Mn2Ti3Zr (P4/mmm) / DFT (r2SCAN) / B_0 139 GPa
Al3Cu3IrCo2 (Fmm2) / PET-OMat-S (machine-learned potential) / B_0 161 GPa
GaIn5NP4As (R3) / PET-OMAD-S (machine-learned potential) / B_0 71 GPa
Zn4MnZr (F-43m) / PET-OMat-S (machine-learned potential) / B_0 81 GPa